Within r2SCAN+U, Al2VBO6 (Pnma, #62) is found to have a G-modulus of 137 GPa and an E of 342 GPa.

KZr2Ga2Te2 (I4/mmm, #139) was studied in DFT (r2SCAN), where its G-modulus equals 29 GPa and its E equals 73 GPa.

Within DFT (PBE), WFe2 (Fd-3m, #227) is found to have a G-modulus of 120 GPa and an E of 311 GPa.

Within DFT (r2SCAN), Pd6BeTl2 (Fm-3m, #225) is found to have a G-modulus of 43 GPa and an E of 117 GPa.

LiTaPt2 (C2/m, #12) was studied in DFT (r2SCAN), where its G-modulus equals 59 GPa and its E equals 149 GPa.

Within DFT (r2SCAN), La2CuSbS5 (Ima2, #46) is found to have a G-modulus of 36 GPa and an E of 91 GPa.

Na2Nb4O7(SeO3)4 (P-1, #2) was studied in r2SCAN+rVV10, where its G-modulus equals 39 GPa and its E equals 97 GPa.

Sc3CoC4 (Immm) was studied in DFT (PBE), where its G-modulus equals 122.4 GPa and its E equals 299 GPa.